Formula; Space group; Method; Result
SrLaRh2O6; Pmn21; r2SCAN; "Sr 4d projected DOS at the Fermi level (states/eV per Sr atom) 0.034; La 5d projected DOS at the Fermi level (states/eV per La atom) 0.069; La 4f projected DOS at the Fermi level (states/eV per La atom) 0.018; Rh 4d projected DOS at the Fermi level (states/eV per Rh atom) 1.09; O 2p projected DOS at the Fermi level (states/eV per O atom) 0.25"
ZrNiAl3; Pnma; r2SCAN; "Zr 4d projected DOS at the Fermi level (states/eV per Zr atom) 1.08; Ni 3d projected DOS at the Fermi level (states/eV per Ni atom) 0.25; Al 3p projected DOS at the Fermi level (states/eV per Al atom) 0.17"
Sr2RhPdAl6; R-3m; r2SCAN; "Sr 4d projected DOS at the Fermi level (states/eV per Sr atom) 0.36; Rh 4d projected DOS at the Fermi level (states/eV per Rh atom) 0.43; Pd 4d projected DOS at the Fermi level (states/eV per Pd atom) 0.093; Al 3p projected DOS at the Fermi level (states/eV per Al atom) 0.37"
ZrFe5Al7; Imm2; r2SCAN; "Zr 4d projected DOS at the Fermi level (states/eV per Zr atom) 0.80; Fe 3d projected DOS at the Fermi level (states/eV per Fe atom) 0.60; Al 3p projected DOS at the Fermi level (states/eV per Al atom) 0.17"
skutterudite RhSb3; -; r2SCAN; "Rh 4d projected DOS at the Fermi level (states/eV per Rh atom) 0.004; Sb 5s projected DOS at the Fermi level (states/eV per Sb atom) 0.001; Sb 5p projected DOS at the Fermi level (states/eV per Sb atom) 0.001"
Ag8As; I4/mmm; r2SCAN; "Ag 4d projected DOS at the Fermi level (states/eV per Ag atom) 0.046; As 4s projected DOS at the Fermi level (states/eV per As atom) 0.030; As 4p projected DOS at the Fermi level (states/eV per As atom) 0.74"
Ta6Mo5Pt; Immm; r2SCAN; "Ta 5d projected DOS at the Fermi level (states/eV per Ta atom) 0.27; Mo 4d projected DOS at the Fermi level (states/eV per Mo atom) 0.53; Pt 5d projected DOS at the Fermi level (states/eV per Pt atom) 0.23"
MoCrGaC; P-6m2; r2SCAN; "Mo 4d projected DOS at the Fermi level (states/eV per Mo atom) 0.62; Cr 3d projected DOS at the Fermi level (states/eV per Cr atom) 0.62; Ga 4s projected DOS at the Fermi level (states/eV per Ga atom) 0.014; Ga 4p projected DOS at the Fermi level (states/eV per Ga atom) 0.12; C 2p projected DOS at the Fermi level (states/eV per C atom) 0.068"